Simulation summary

Within rev-vdW-DF2, CHC(O)CHC(C)O* on Rh(211) is found to have a shortest bond from adsorbate C to surface Rh of 1.98 Å, a shortest bond from adsorbate O to surface Rh of 2.08 Å, a longest C-C bond length within the adsorbate of 1.49 Å, a longest C-O bond length within the adsorbate of 1.31 Å and a C-H bond length within the adsorbate of 1.10 Å.